Simulation summary

With rev-vdW-DF2, we obtain for Si3H8 adsorbed on Si-terminated IrSi(011) (axes b < a < c) precovered with 4.4 PF3 per nm² (1.57 nm² cell) (remark: this method missed its lab check on clean surfaces) an adsorption energy E_ads (negative = bound) of -0.40 eV.

Calculations on TaCl5 adsorbed on fluorinated bixbyite Y2O3(111) with 3.1 bridging F per nm² (molecular adsorbate, areal density 0.52 nm⁻²) with rev-vdW-DF2//r2SCAN+rVV10 (remark: not checked against measurements) yield an adsorption energy (negative if bound) of -2.74 eV.

Calculations on B-precovered Ru(0001) (23.6 B per nm²) with adsorbed RuF5 (A = 1.02 nm²) with RPBE//rev-vdW-DF2 (remark: the same calculation in rev-vdW-DF2 missed its lab check on clean surfaces; the surface itself rearranges; the layer rearranges into a higher form than its reference, and a lower one may exist; an adsorbed state may be short-lived; it may split as it lands; the layer has a lower arrangement that the search missed; the search may have missed a lower arrangement of the layer) yield an adsorption energy E_ads (negative = bound) of -3.81 eV and an adsorption energy difference from the bare surface (positive if weaker) of -0.99 eV.

With rev-vdW-DF2, we obtain for SiI3N(C(CH3)(NCH3))(CH3) adsorbed on Co/Si-terminated CoSi2(110) (remark: this method missed its lab check; a lower, chelated state may have been missed; some starts fell apart, so it may be short-lived) an adsorption energy E_ads (negative = bound) of -0.98 eV and an E_form relative to CH4, NH3, SiH4, HI and H2 gases of 0.84 eV.

With RPBE//rev-vdW-DF2, we obtain for CH3 on (111)-oriented rhodium with a preadsorbed MeCp density of 1.9 × 10¹⁴ cm⁻² (A = 1.57 nm²) (remark: the same calculation in rev-vdW-DF2 missed its lab check on clean surfaces) an adsorption energy E_ads (negative = bound) of -1.45 eV.

With r2SCAN+rVV10, we obtain for InMe3 adsorbed on bare tetragonal SrTiO3(001), SrO-ended (molecular adsorbate, areal density 0.83 nm⁻²) (remark: not checked against measurements; the real surface's reconstruction is left out) an adsorption energy (negative if bound) of -2.21 eV.

Calculations on Mo(CO)6 adsorbed on bare TiN(111), ending in Ti (coverage 1.08 per nm², intact) with r2SCAN+rVV10 (remark: this method missed its lab check; the slab's magnetism is unchecked; the slab's magnetism is probably much exaggerated) yield an adsorption energy (negative if bound) of -10.08 eV.

Calculations on MgCp2 adsorbed on hydroxylated monoclinic HfO2(001), with 7.6 bridging OH per nm² (coverage 0.95 per nm², intact) with RPBE-D3//r2SCAN+rVV10 (remark: not checked against measurements; partly dissociated, with a bond stretched by over 18%) yield an adsorption energy (negative if bound) of -1.03 eV.

With rev-vdW-DF2, we obtain for SiH2Cl2 adsorbed on Cl-precovered (9.2 nm⁻²) Si-terminated TaSi2(10-12) (A = 1.53 nm²) (remark: this method missed its lab check on clean surfaces; the surface itself rearranges; the layer rearranges into a lower form than its reference; it may split as it lands; may include a further rebuilding of the surface; the layer is metastable) an adsorption energy E_ads (negative = bound) of -0.31 eV.

With optB88-vdW//rev-vdW-DF2, we obtain for adsorbed SiH3Cl on the Ni-terminated δ-phase Ni2Si(100) slab (lattice parameters b < a < c) with a preadsorbed Si coverage of 13.4 nm⁻² (A = 1.05 nm²) (remark: the same calculation in rev-vdW-DF2 missed its lab check on clean surfaces) an adsorption energy E_ads (negative = bound) of -0.46 eV.

With rev-vdW-DF2//r2SCAN+rVV10, we obtain for WCl5 adsorbed on fluorinated anatase TiO2(101), with 5.2 terminal F and 5.2 bridging F per nm² (coverage 0.86 per nm², intact) (remark: not checked against measurements; the gap nearly closes, so it's sensitive to the cell and method) an adsorption energy (negative if bound) of -1.02 eV.

With RPBE-D3//r2SCAN+rVV10, we obtain for GaMe3 adsorbed on β-Si3N4(10-10) with 4.5 NH2 and 4.5 NH per nm² (molecular adsorbate, areal density 0.76 nm⁻²) (remark: not checked against measurements) an adsorption energy (negative if bound) of -1.08 eV.

With RPBE//rev-vdW-DF2, we obtain for HCOOH(ad) on a Mo(321) slab preloaded with 1.8 acac ligands per nm² (1.67 nm² cell, acac: acetylacetonate) (remark: the same calculation in rev-vdW-DF2 missed its lab check on clean surfaces; the layer has a lower arrangement that the search missed) an adsorption energy E_ads (negative = bound) of -0.88 eV.

With RPBE//rev-vdW-DF2, we obtain for SiH3Cl* on CsCl-structured RuSi(110), Ru/Si-terminated, precovered with 14.4 Si nm⁻² (A = 0.97 nm²) (remark: the same calculation in rev-vdW-DF2 missed its lab check on clean surfaces) an adsorption energy E_ads (negative = bound) of 0.14 eV.

With rev-vdW-DF2, we obtain for Al(CH3CH(CH2)CH3)2(Me-amd) adsorbed on Al-terminated Ni2Al3(10-11) (Me-amd: N,N'-dimethylacetamidinate) (remark: this method missed its lab check) an adsorption energy E_ads (negative = bound) of -2.36 eV and a formation energy ΔEf with respect to solid aluminum and gaseous CH4, NH3 and H2 of 6.09 eV.

Calculations on C2H2 adsorbed on η2-CuAl(001) terminated by Al and Cu (axes b < c < a) with optB88-vdW//rev-vdW-DF2 (remark: the same calculation in rev-vdW-DF2 missed its lab check) yield an adsorption energy E_ads (negative = bound) of -2.17 eV and a reaction energy of formation from gaseous CH4 and gaseous H2 of 2.26 eV.